{"compound": "LaMn2Si2", "space_group": "I4/mmm", "system": "under biaxial strain of +1.5% in the (001) plane", "method": "PET-OMat-S (machine-learned potential)", "total energy per atom referenced to zero strain [meV atom⁻¹]": 3.571, "⟨σ∥⟩ (tension positive) [GPa]": 2.245}
{"compound": "PtNiSi2", "space_group": "Pmc2_1", "system": "under biaxial strain of +1.6% in the (010) plane", "method": "DFT (PBE)", "total energy per atom referenced to zero strain [meV atom⁻¹]": 5.451, "⟨σ∥⟩ (tension positive) [GPa]": 3.886}